Compound, Symmetry, Method, Result
Sc2Fe3Rh, P63/mmc, r2SCAN meta-GGA, imaginary part of the interband dielectric function at 3 eV 17; imaginary part of the interband dielectric function at 5 eV 8.1
Sr5Rh2Zn5, C2/m, r2SCAN meta-GGA, imaginary part of the interband dielectric function at 3 eV 7.4; imaginary part of the interband dielectric function at 5 eV 2.7
Ir3Ga2S2, R-3m, r2SCAN meta-GGA, imaginary part of the interband dielectric function at 0.5 eV 15; imaginary part of the interband dielectric function at 0.75 eV 4.8; imaginary part of the interband dielectric function at 1 eV 6.3; imaginary part of the interband dielectric function at 1.25 eV 16; imaginary part of the interband dielectric function at 1.5 eV 20; imaginary part of the interband dielectric function at 2 eV 23
Ca2Sc4As3O2, I4/mmm, r2SCAN meta-GGA, imaginary part of the interband dielectric function at 3 eV 5.2; imaginary part of the interband dielectric function at 5 eV 7.9